compound & symmetry & theory & calculated G0W0 band gap without excitonic effects [eV] \\
\hline
barium zinc tungstate (Ba$_{2}$ZnWO$_{6}$) & Fm$\bar{3}$m & G0W0@r²SCAN, before the exciton & 4.81 \\
beta-Al2TiO5 & Cmcm & G0W0@r²SCAN, before the exciton & 5.73 \\
MgAl$_{2}$GeN$_{4}$ & Pmn2$_{1}$ & G0W0@r²SCAN, before the exciton & 5.51 \\
CaTi$_{2}$SnO$_{6}$ & Pmc2$_{1}$ & G0W0@r²SCAN, before the exciton & 3.12 \\
Li$_{3}$BiO$_{4}$ & P2/c & G0W0@r²SCAN, before the exciton & 3.71 \\
GaOF & Pnma & G0W0@r²SCAN, before the exciton & 5.92 \\
Ba$_{2}$SrThTe$_{7}$ & Imm2 & G0W0@r²SCAN, before the exciton & 1.08 \\
BGSe (BaGa$_{4}$Se$_{7}$) & Pc & G0W0@r²SCAN, before the exciton & 3.03 \\
β-La$_{2}$WO$_{6}$ & P2$_{1}$2$_{1}$2$_{1}$ & G0W0@r²SCAN, before the exciton & 5.17 \\
wolframite-type scandium niobate & P2/c & G0W0@r²SCAN, before the exciton & 5.48 \\